Computed values

| Formula | Symmetry | Functional | Result |
|---|---|---|---|
| PbVWO6 | C2 | r²SCAN+U | nearest-neighbour V–O distance 1.86 Å; nearest-neighbour W–O distance 1.90 Å; nearest-neighbour Pb–O distance 2.49 Å |
| indium vanadium oxide InVO2 | C2/m, #12 | r²SCAN+U | nearest-neighbour V–O distance 2.01 Å; nearest-neighbour In–O distance 2.25 Å |
| LaAgAu2Al2 intermetallic | P-3m1, #164 | DFT (r2SCAN) | nearest-neighbour Au–Al distance 2.59 Å; nearest-neighbour Ag–Al distance 2.82 Å; nearest-neighbour La–Au distance 3.27 Å |
| Rh2Pt6In intermetallic | P42/mnm, #136 | DFT (r2SCAN) | shortest Pt–Pt distance 2.77 Å; nearest-neighbour Pt–In distance 2.78 Å; nearest-neighbour Rh–Pt distance 2.78 Å |
| BaSrSi2 | Amm2 | DFT (r2SCAN) | shortest Si–Si distance 2.49 Å; nearest-neighbour Sr–Si distance 3.31 Å; nearest-neighbour Ba–Si distance 3.36 Å |
| scandium zirconium sulfide ScZrS | P4/nmm, #129 | DFT (r2SCAN) | nearest-neighbour Zr–S distance 2.60 Å; nearest-neighbour Sc–S distance 2.65 Å |
| calcium chromium iridium oxide CaCrIrO6 | P-31c, #163 | DFT (r2SCAN) | nearest-neighbour Cr–O distance 1.89 Å; nearest-neighbour Ir–O distance 1.93 Å; nearest-neighbour Ca–O distance 2.37 Å |
| sodium barium iodide Na6BaI8 | Fm-3m, #225 | r²SCAN+rVV10 | nearest-neighbour Na–I distance 3.23 Å; nearest-neighbour Ba–I distance 3.38 Å |